When a single H adatom on Cu(110) is calculated with transition-state theory on r2SCAN+rVV10 (remark: this method missed its lab check on barriers), the adatom hop rate per path along the easy diffusion direction at 25 °C is 8.7e+10 s⁻¹, the adatom hop rate per path along the easy diffusion direction at 100 °C is 2.5e+11 s⁻¹ and the adatom hop rate per path along the easy diffusion direction at 250 °C is 8.5e+11 s⁻¹.